HSE06 run on Ac4Be3O9 (R32, #155) finished: calculated band gap = 5.54 eV